Calculated properties

bare Ru(0001), dicarbonyl(cyclopentadienyl)(ethyl)ruthenium adsorbed on a full inhibitor layer of (dimethylamino)trimethylsilane (bound by SiMe3(NMe2) → SiC5H14N* + ½ H2; 1.9 per nm²), 1.57 nm² cell
functional: transition-state theory on r2SCAN+rVV10
remark: not checked against measurements; with estimated vibrations
log10 of the first-order rate constant for molecular desorption in s⁻¹ at 150 °C: 12.4

a-InZnO (In:Zn = 1:1), O atom (neighbours Zn at 1.94 Å (which has 4 O), In at 2.05 Å (5 O), Zn at 2.16 Å (4 O), In at 2.23 Å (6 O); 2.89 Å from the defect) at an O vacancy holding one H (charge +1; as H on metal; the missing O was bonded to 1 In and 3 Zn; nearest metals Zn at 1.9 Å, Zn at 2.0 Å, Zn at 2.2 Å, In at 2.4 Å and Zn at 3.0 Å)
functional: LAK on r2SCAN geometries
remark: such values missed their lab check; a learned potential made the glass
oxygen-17 quadrupolar coupling C_Q: -3.59 MHz
quadrupole asymmetry parameter η: 0.79

As substituting for one Mo atom at a depth of 1.2 Å in Si-terminated hexagonal MoSi2(10-11), As relaxes off the site
functional: BEEF-vdW on rescaled rev-vdW-DF2 geometries
remark: the same calculation in rev-vdW-DF2 missed its lab check on pure metals; a host atom moved far off its site; metastable, as the impurity lies lower away from the site
ΔE for host + AsH3(g) → host with As in place of one Mo + 3/2 H2(g) + Mo(s): 1.01 eV
E_seg (vs. equivalent site 4.6 Å deep, negative when this site is preferred): -3.19 eV

the gas-phase insertion SiHCl3 + SiF2 → SiHCl2SiClF2
functional: transition-state theory with Eckart tunneling on ωB97M-V//ωB97X-D3(BJ)
remark: this method missed its lab check on rates; may be far slower at low pressure
log₁₀[k_∞(100 °C)/(cm³ molec⁻¹ s⁻¹)]: -24.9
log₁₀[k_∞(200 °C)/(cm³ molec⁻¹ s⁻¹)]: -22.7
log₁₀[k_∞(300 °C)/(cm³ molec⁻¹ s⁻¹)]: -21.3
log₁₀[k_∞(400 °C)/(cm³ molec⁻¹ s⁻¹)]: -20.2

gas-phase reaction InCl(OH)2 → In(OH)2 + Cl
functional: a collision-limit estimate on PBE0-D3(BJ)
remark: not checked against measurements
log10(k∞,max/s⁻¹) at 200 °C: -23.2
log10(k∞,max/s⁻¹) at 300 °C: -16.2
log10(k∞,max/s⁻¹) at 400 °C: -11.3

CCHCHCHCCHC(ads) → CHCCHCHCHC(ads) + C(ads) on Rh(211)
functional: rev-vdW-DF2
remark: not checked against measurements
Δ_rE for separately adsorbed species: -0.48 eV

gas-phase dissociation Mg(O2CH)2⁺ (rearranged) → Mg(O2CH) + O2CH⁺ (rearranged)
functional: ωB97M-V//ωB97X-D3(BJ)
remark: not checked against measurements
energy of dissociation at 0 K: 2.70 eV

polar o-HfO2 co-doped with cation-site Sc (6.25%) and anion-site F (3.12%), stress-free, one quasi-random Hf30Sc2O62F2 cell, uniform polarization reversal with oxygen crossing the cation planes, through Pbcm
functional: HSE06 on r2SCAN+rVV10 geometries
calculated E_g (at the transition state): 5.8 eV

antipolar orthorhombic (Pbca) Hf0.5Zr0.5O2 doped with 9.38 cat.% Mn, charge-compensated by oxygen vacancies on 4.69% of the O sites, stress-free, one quasi-random Zr15Hf14Mn3O61 cell
functional: HSE06 on r2SCAN+rVV10 geometries
remark: not checked against measurements
energy of the highest filled state with respect to the polar Pca2_1 phase's, with the anions as the alignment reference: -0.28 eV
E_CBM − E_CBM(polar Pca21 phase), aligned at the anions: 0.02 eV

the gas-phase dissociation WOCl4⁺ → WOCl3⁺ + Cl
functional: ωB97M-V//ωB97X-D3(BJ)
remark: not checked against measurements
energy of dissociation at 0 K: 0.53 eV

the reaction CCHCHCHC* → CHCHCHC* + C* on Ru/Si-terminated CsCl-type RuSi(110)
functional: r2SCAN+rVV10//rev-vdW-DF2
remark: the same calculation in rev-vdW-DF2 missed its lab check
E_TS − E_IS, with the adsorbed reactant as initial state: 1.72 eV

Mo(110) slab with a p(2×1) array of O adatoms in threefold-coordinated hollows (½ monolayer), surface Mo atom (bonded to 2 O and 10 Mo, and to N of the adsorbate; 1.0 Å below the adsorbate-free surface's top heavy atom) beside reacted Hf(NMe2)4 (split into C6H18HfN3 (on Mo and O) and C2H6N (on Mo)), coverage 0.89 per nm²
functional: r2SCAN on r2SCAN+rVV10 geometries
remark: other products may be lower
Bader atomic charge q(Mo) in the electronic ground state: 0.81 e
atoms-in-molecules (AIM) charge on Mo with the core vacancy present and its charge counted: 0.35 e

a-InZnO (In:Zn = 2:1), Zn atom (bonded to 4 O; 3.37 Å from the defect) at an O vacancy (charge 0; the missing O was bonded to 3 In; nearest metals In at 1.4 Å, In at 2.1 Å, In at 2.4 Å, In at 3.3 Å and In at 3.3 Å)
functional: LAK on r2SCAN geometries
remark: such values missed their lab check; a learned potential made the glass
⁶⁷Zn quadrupolar coupling constant C_Q: 9.9 MHz

monoclinic hafnium oxide [No. 14], Mn-on-Hf substitution, in its lowest form at each charge
functional: DD-r2SCAN
remark: the supercell may bias an open shell's anisotropy; not checked against measurements
slope of defect formation energy vs. (001) biaxial tensile strain, charge state -1, Fermi level at VBM: 27 meV/%
dE^f/dε under [100] uniaxial tension, charge state -1, E_F = E_V: -39 meV/%

Ir(CH2CHCH2)(CO)_ads on iridium (211)
functional: RPBE//rev-vdW-DF2
remark: the same calculation in rev-vdW-DF2 missed its lab check
ΔE_form (ref. Ir(s), CH4(g), H2O(g), H2(g)): 3.43 eV

c-boron nitride, pair made of a vacancy on the B sublattice and an O-on-N substitution, in its lowest form at each charge
functional: DFT-HSE06
remark: not checked against measurements
relaxation volume ΔV_rel of the -1 charge state, Fermi energy at the valence band edge: 1.1 Å^3
relaxation volume for q = -1, E_F at the CBM: 0.6 Å^3
minimum dE_f/dε over defect orientations for biaxial tensile strain in the (001) plane, q = -1, E_F at the VBM: -75 meV/%
max. slope of formation energy vs. (001) biaxial tensile strain across orientational variants of the defect, q = -1, E_F = VBM: -28 meV/%
rate of change of the formation energy with uniaxial-stress tensile strain along [110], q = -1, Fermi energy at the valence band edge, lowest value over orientations: -57 meV/%
max. dE_f/dε over orientations (uniaxial stress ∥ [110], tensile ε > 0, q = -1, E_F = E_VBM): 14 meV/%

Ru2Al3 [I4/mmm], jump of one host Al atom into a neighboring Al vacancy, 2.7 Å jump with fractional vector -0.5, -0.5, -0.11, from the 4e Al site to an equivalent one
functional: r2SCAN + a wind-force scattering model
remark: this method missed its lab check; its sign is often wrong in transition metals
electron-wind parameter K = ρZ_wind for I ∥ jump vector, counted negative when the wind drives the atom along the electron flow: -124 μΩ-cm
K (= ρ·Z_wind, j ∥ c, negative along the electron flow): -190 μΩ-cm
K (Z_wind × ρ, electron wind), j ⊥ c, negative in the direction of electron flow: -89 μΩ-cm

2×1-reconstructed Si0.5Ge0.5(100) surface, one H per dimer atom, etch step (*Ge)2(*GeH)SiF + HF(g) + H2O(g) → (*Ge)2SiF2 + *GeH2 + H2O(g) (HF breaking the Si-Ge dimer bond, with H2O as the proton's relay), at a site where one Si atom starts bonded to F at 1.61, Ge at 2.38, Ge at 2.39, Ge at 2.45 Å, 1.22 nm² cell
functional: r2SCAN+rVV10
remark: not checked against measurements; one random arrangement of the alloy
coadsorption energy of the two molecules before reaction (negative = bound): -0.90 eV
energy of reaction between the separated reactants and the separated products: -1.48 eV
reaction energy before product desorption, relative to the separated reactants: -1.70 eV
ΔE_des of the gaseous product: 0.22 eV

gaseous SiMe(NMe2)2⁻, singlet, anion of: bis(dimethylamido)(methyl)silicon
functional: ωB97X-D3(BJ)
Hirshfeld charge on Si: -0.05 e
Hirshfeld charge of the methyl ligand: -0.26 e
lowest net charge (Hirshfeld) on an individual dimethylamide ligand: -0.36 e
most positive Hirshfeld (stockholder) charge on a coordinated N(CH₃)₂ group: -0.34 e

a free-standing (11-20) film of 6 cation layers cut from α (corundum, R-3c) Al2O3, indexed on a 4.8 × 4.8 × 13.0 Å cell, with 1 H2O taken up on each face per 36 Å² cell
functional: PBEsol on r2SCAN+rVV10 geometries
remark: not checked against measurements; sensitive to the arrangement of H
vacuum-level difference ΔE_vac between the two sides (absolute value): 0.00 eV

magnesium oxide, vacancy on the Mg sublattice, charge +2, spin 2, about D4h symmetry, nucleus: O with 6 Mg at 2.08 to 2.14 Å, 2.94 Å from the atom with the most spin, mean of 8 alike
functional: DFT-HSE06
remark: HSE06, which gave the structure, may spread the hole too far
isotropic hyperfine parameter a for ¹⁷O: -0.52 MHz
¹⁷O dipolar hyperfine coupling T (A∥ = a_iso + 2T): -1.35 MHz
C_Q(¹⁷O): -0.73 MHz
η: 0.53
integrated spin magnetization in the atom's Voronoi volume: 0.029 electrons
p-projected spin magnetization within the atom's PAW sphere: 0.027 electrons

XeF2(ads) on clean Ni(111), coverage 1.20 per nm², reacted: split into Xe (unbound) and 2 × F (on Ni), 2 Xe-F bonds opened
functional: rev-vdW-DF2
remark: the same calculation in r2SCAN+rVV10 missed its lab check
reactive chemisorption energy, gas-phase reference (negative = exothermic): -4.53 eV

oxygen interstitial defect in amorphous In-Ga-Zn oxide of metal composition In:Ga:Zn = 1:2:1, at a site where it rests at charge 0 as a peroxide ion, with O bonded to Zn at 2.04 Å, Zn at 2.04 Å, Zn at 2.05 Å, and O bonded to Ga at 2.01 Å, In at 2.20 Å, Fermi level at the conduction band minimum, against ½O2
functional: DFT-r2SCAN
remark: a learned potential made the glass; not checked against measurements, and a related check on crystals missed; one site in one model; includes a lasting rearrangement of the glass
defect formation energy E^f[X^q] for q = -2: -1.26 eV

cluster of 3 Au atoms on W(110), lowest form found, unreacted with the surface
functional: DFT-PBEsol
remark: the same calculation in r2SCAN+rVV10 missed its lab check
energy released per atom when isolated adatoms aggregate into the cluster (positive if exothermic): 0.05 eV
ΔE for detaching one adatom to infinite separation on the surface: 0.08 eV
energy per atom relative to the bulk metal: -0.44 eV
average binding energy per atom of the supported cluster, free-atom reference (positive = bound): 4.17 eV